DFT results

compound	system	method	remark	result
Mo(N(CH3)2)4 → Mo(N(CH3)2)3 + N(CH3)2 (all species adsorbed, Mo5Si3(110), Si termination)	-	rev-vdW-DF2	this method puts whole depositions too far uphill	reaction energy (each species adsorbed separately) -1.63 eV
CHCHNH2* dissociation to CHCHNH* + H* on the CoSi2(110) surface exposing both Co and Si	-	r2SCAN+rVV10//rev-vdW-DF2	not checked against measurements	reaction energy (each species adsorbed separately) -0.65 eV
CH3C(C)CH* → CH2C(C)CH* + H* step on a θ-CuAl2(101) slab with mixed Al/Cu termination	-	optB88-vdW//rev-vdW-DF2	not checked against measurements	reaction energy (each species adsorbed separately) 0.47 eV
amorphous Hf2Si2O5N2	reaction Si-N + HBr → Si-Br + H-N of one molecule with one Si-N bond, lowest found in a search over such bonds	rev-vdW-DF2 on r2SCAN+rVV10 geometries	the same calculation in r2SCAN+rVV10 missed its lab check on reaction energies; a learned potential made the glass; the search is unsure in glasses with a metal	reaction energy (from the free gas and the empty glass, negative if favourable) -0.31 eV
reaction Ti(N(CH3)2)2Cl* → Ti(N(CH3)2)2* + Cl* on Si/Ti-terminated Ti5Si3(0001)	-	optB88-vdW//rev-vdW-DF2	this method puts whole depositions too far uphill; the program warned about an electronic state	reaction energy (each species adsorbed separately) -0.32 eV
reaction Al(C2H5)(dmap)* → Al(dmap)* + C2H5* on Al-terminated Ni2Al3(10-11)	dmap: 1-dimethylamino-2-propoxide	RPBE//rev-vdW-DF2	this method puts whole depositions too far uphill	reaction energy (each species adsorbed separately) -0.14 eV
clean β-Mo2N(001)	etch step ClF3(g) → Cl (on 2 Mo) + 3 F (each on 1 Mo) (ClF3 breaking its Cl-F bond), surface unit cell of 1.44 nm²	RPBE//r2SCAN+rVV10	not checked against measurements; its electronic state is in doubt; r2SCAN+rVV10's magnetism here may be an artefact; the surface is metastable, as it has a lower form	reaction energy (from the separated reactants to the product) -11.11 eV
H2* splitting into 2 H* on Ru(10-15) precovered with 1.8 dmpd per nm²	1.69 nm² cell, dmpd: 2,4-dimethylpentadienyl	r2SCAN+rVV10//rev-vdW-DF2	not checked against measurements; an adsorbed state may be short-lived; it may split as it lands	reaction energy (each species adsorbed separately) -0.85 eV
bare rutile SnO2(110)	etch step *OH + *OH → *O + H2O(g) (H2O forming from OH and a neighbouring OH; once the site has reacted with 2 HBr), 1.29 nm² cell	rev-vdW-DF2//r2SCAN+rVV10	not checked against measurements; sensitive to the slab's thickness; the initial surface may have a lower form	reaction energy (to the separated products) 2.18 eV; reaction energy (to the adsorbed products, before desorption) 1.46 eV
4H-SiC(000-1), with one F on each top C atom	etch step (*Si)3CF + HF(g) → (*Si)2CHF + *SiF (HF breaking the C-Si back bond), 0.98 nm² cell	HSE06-D3(BJ)//r2SCAN+rVV10 with a ωB97M-V cluster correction	not checked against measurements; on the hexagonally stacked one of this polytype's two terraces; other bonds change too	reaction energy (from the separated reactants to the product) 2.60 eV
otherwise clean 2×1 surface of fully strained Si0.5Ge0.5(001) on Si, in-plane strain −2.0%	reaction SnH2* → SnH* + H* (decomposition of an adsorbed fragment; the group's H moves to a surface Ge atom that is bonded to its site) bridging neighbouring atoms of two dimers in one row (Si and Si), surface cell area 2.36 nm²	rev-vdW-DF2//r2SCAN+rVV10	not checked against measurements; one random arrangement of the alloy	reaction energy (to the product, at the best site found) -0.51 eV
GaF3(01-12) carrying one additional GaF3 formula unit	ligand transfer F* + SiCl4 → Cl* + SiFCl3, which hands Cl to the added Ga atom (originally bonded to 6 F), surface unit cell of 2.01 nm²	HSE06-D3(BJ)//r2SCAN+rVV10	not checked against measurements; the product has a lower form	reaction energy (from the separated reactants to the separated products) -0.57 eV
hydrogenated amorphous SiCN with 21 atomic percent hydrogen (simulated as Si46N32C26H28)	reaction Si-N + HCl → Si-Cl + H-N of one molecule with one Si-N bond, a single 1.73 Å bond taken as typical, Si under attack has 2 Si–N and 2 Si–C bonds, leaving N bridges 3 Si with angles of 121° and 122° to the attacked bond	r2SCAN on r2SCAN+rVV10 geometries	the same calculation in r2SCAN+rVV10 missed its lab check on reaction energies; the glass is a bond-switching model; this glass's gap and easiest reactions may be those of defects; the attacked bond doesn't fully break	reaction energy (from the free gas and the empty glass, negative if favourable) 1.85 eV
elementary step cyclo[CCH2CH2CHCCHCH2CH]* → cyclo[CCHCH2CHCCHCH2CH]* + H* on the Pt(111) surface	-	r2SCAN+rVV10//rev-vdW-DF2	not checked against measurements	reaction energy (each species adsorbed separately) -0.17 eV
the reaction CH3CH* → CH3C* + H* on Al-terminated D023-ZrAl3(110)	-	RPBE//rev-vdW-DF2	not checked against measurements	reaction energy (each species adsorbed separately) 0.73 eV
otherwise H-covered Ge(001)-2×1	reaction SiH3* + H* → SiH2* + H2(g) (elimination from an adsorbed fragment; the group's H leaves with the other site's H) at neighbouring atoms of two dimers in one row (Ge-SiH3 and Ge-H), 2.56 nm² cell	HSE06-D3(BJ)//r2SCAN+rVV10	not checked against measurements	reaction energy (to the separated products) 1.14 eV; reaction energy (to the adsorbed products, before desorption) 1.05 eV